Calculated properties

r2SCAN+rVV10//rev-vdW-DF2 predicts that an adlayer of atomic Co on Co/Si-terminated CoSi2(110) (1.21 nm² cell) (remark: not checked against measurements; lies above a mixture of thinner and denser layers in rev-vdW-DF2) has a mean formation energy per adsorbate under Co-rich conditions (μ_Co of the bulk solid) at 7.4 nm⁻² of -0.25 eV.

scalar-relativistic ωB97M-V gives a free pair of neutral helium and rhodium atoms (lowest unrestricted SCF solution located) (remark: unlike r2SCAN's) a twice the total spin projection (2S_z) at 2 Å of 1, a twice the total spin projection (2S_z) at 2.2 Å of 1, a twice the total spin projection (2S_z) at 2.4 Å of 1, a twice the total spin projection (2S_z) at 2.6 Å of 1 and a twice the total spin projection (2S_z) at 2.8 Å of 1.

HSE06 hybrid DFT gives N occupying the oxygen site in underdense a-InGaZnO4 (ρ = 4.75 g cm⁻³) (in place of an O atom that was bonded to Ga at 1.86 and 1.89 Å and In at 2.23 Å, Fermi level at the bottom of the conduction band, with 1/2 N2 and 1/2 O2 as references) (remark: a learned potential made the glass; not checked against measurements, and a related check on crystals missed; one site in one model; includes a lasting rearrangement of the glass) a formation energy in charge state +1 of 5.37 eV.

binary-encounter-Bethe (BEB) theory on Hartree-Fock orbitals with an ωB97M-V threshold predicts that gaseous Si(NMe2)(OH) (name: (dimethylamido)(hydroxo)silicon) (remark: not checked against measurements) has a maximum total EI cross section of 12.4 Å² and an electron ionization (EI) cross-section peak energy of 75 eV.

PBEsol ΔSCF on r2SCAN+rVV10 geometries predicts that a surface O atom (bonded to H and Si, and to Al of the adsorbate; level with the adsorbate-free surface's top heavy atom) beside intact adsorbed AlHMe2 on α-cristobalite SiO2(101) with 4.9 single silanols per nm² (coverage 0.61 per nm²) (remark: its lab check passed, but had no case like this) has an O 1s binding energy (referenced to the vacuum level of the adsorbate-free surface, calibrated to one measured line) of 539.79 eV and an oxygen 1s core-electron binding energy shift (ΔCEBE) from the same level in the substrate of 1.85 eV.

ωB97X-D3(BJ) gives gaseous SnH2(iPr)⁺ (singlet, cation of: dihydrido(isopropyl)tin) a net Hirshfeld charge on the Sn atom of 0.84 e, a stockholder (Hirshfeld) charge on each H atom attached solely to the central Sn of -0.02 e and a Hirshfeld partial charge of the i-Pr group of 0.19 e.

PW6B95-D3(BJ)//ωB97X-D3(BJ) predicts that the gas-phase addition of NH3 to rhodium mono(acetylacetonate) affording RhH(acac)(NH2) (acac: acetylacetonate) (remark: the same calculation in ωB97M-V missed its lab check on activation energies; a ground state's spin is unsure) has a ΔH‡(298 K) relative to separated reactants on the singlet surface of -6.4 kJ/mol.

rev-vdW-DF2 gives Ni(PF3)4 on (010)-oriented NiSi with a mixed Ni/Si terminating layer (crystal axes chosen so that b < a < c) (remark: the surface itself rearranges) an intra-adsorbate Ni–P bond length of 2.10 Å and an intra-adsorbate F–P bond length of 1.58 Å.

PBE0-D3(BJ)//ωB97X-D3(BJ) gives gaseous CuCp(NCMe) (name: (acetonitrile)(cyclopentadienyl)copper) (remark: not checked against measurements) a vertical ionization potential of 6.71 eV, an adiabatic ionization energy of 6.59 eV, an adiabatic electron affinity EA_ad (anion undergoes rearrangement) of 0.15 eV and a vertical detachment energy of the rearranged anion of 1.32 eV.

a mean-field microkinetic model on rev-vdW-DF2 (worse than guessing on published processes) gives Ru(DMBD)(CO)3/O2 thermal ALD of Ru on Ru(0001) with an additional CH3OH pulse at the end of each cycle (doses: 10 Pa for 2 s then 100 Pa for 10 s then 100 Pa for 10 s, with 5 s purges, dmbd: 2,3-dimethylbutadiene) (remark: this model missed its lab check; the model has no sink for the precursor's carbon, so any that stays limits growth; self-limited growth) a net GPC (Ru, 200 °C) of 2.9 atoms/nm², a net GPC (Ru, 300 °C) of 2.6 atoms/nm² and a net GPC (Ru, 400 °C) of 2.2 atoms/nm².

r2SCAN meta-GGA gives a Ga atom (bonded to 4 O; 3.45 Å from the defect) at an O vacancy (charge +2; the missing O was bonded to 2 In and 1 Ga; nearest metals In at 2.3 Å, In at 2.4 Å, Ga at 2.6 Å, Zn at 3.4 Å and Ga at 3.5 Å) in amorphous In-Ga-Zn oxide (In:Ga:Zn = 3:1:2) (remark: not checked against measurements; a learned potential made the glass; without the cell's charged background, about 0.2 eV higher per unit of positive charge; with the core hole its sign may differ) an initial-state Ga 1s core-level binding energy shift relative to the Ga average in the defect-free film of -0.20 eV and an initial-state Ga 1s core-level binding energy shift relative to the same atom in the defect-free structure of -0.14 eV.

detailed balance with unit sticking on r2SCAN+rVV10//rev-vdW-DF2 gives RhF3 adsorbed on Si-terminated MnP-type RhSi(011) (axes b < a < c) (remark: the same calculation in rev-vdW-DF2 missed its lab check on binding energies) a log10 of the rate constant for desorption in s⁻¹ at 200 °C of -39.5, a log10 of the rate constant for desorption in s⁻¹ at 300 °C of -29.5 and a log10 of the rate constant for desorption in s⁻¹ at 400 °C of -22.5.